Calculated properties

Formula, Symmetry, System, Theory, CRTA Seebeck coefficient α at an n-type doping level of 10²¹ cm⁻³ and 300 K [uV/K]
DyGa₃Ge₃, R3, "temperature: 300, doping: 21", a constant relaxation time in r2SCAN, -35